DFT results

Within PBE0-D3(BJ)//ωB97X-D3(BJ), the gas-phase dissociative electron attachment e⁻ + IrCp(CO) → IrCp⁻ + CO (remark: not checked against measurements; a ground state's spin is unsure) is found to have a thermochemical threshold at 0 K of 2.01 eV.